- clean (110) surface of molybdenum in comparison with amorphous HfO<sub>2</sub> bearing 6.7 OH per square nanometer, initial uptake of MoO2Cl2 after the inhibitor 3-hexyne (100 Pa; a layer with a one-molecule gap in each cell wherever it stays), P<sub>prec</sub> = 10 Pa: transition-state theory on rev-vdW-DF2//r²SCAN+rVV10 (no better than guessing on published processes) (remark: this method missed its lab check on sticking probabilities; first steps on ideal surfaces, not a film's selectivity; one patch of a glass that a learned potential made; this approach missed its lab check on selectivity; uptake on Mo(110) may be too high) log10 of the ratio of the uptake rate on Mo(110) to that on HfO<sub>2</sub> at 250 °C 0.0, log10 of the ratio of the uptake rate on Mo(110) to that on HfO<sub>2</sub> at 400 °C 0.1, log10 of the ratio of the uptake rate on Mo(110) to that on HfO<sub>2</sub> at 550 °C 0.4